Simulation summary

Crystal	Symmetry	Case	Theory	Closest gadolinium–oxygen distance, charge state +1 [Å]	Displacement of Gd from the lattice site in charge state +1 [Å]	Closest gadolinium–oxygen distance, charge state -1 [Å]	Displacement of Gd from the lattice site in charge state -1 [Å]
PbZrO3	Pbam	Gd on Pb's site, on the 4h site with 8 O neighbours at a mean 2.73 Å	HSE06	2.39	0.04	2.28	0.07